Computed values

| crystal | space group | functional | remark | electronic DOS in a window of about ±0.4 eV centered on the Fermi energy [states/eV per atom] |
|---|---|---|---|---|
| Ba₂HfNbO₁₂Sr₂Ti₂ | P4̄m2, No. 115 | r2SCAN | doubtful | 0.174 |